Computed values

- MoReS3Se, sheet, -1% biaxial strain in its plane: PBEsol (remark: doubtful) workfunction 4.27 eV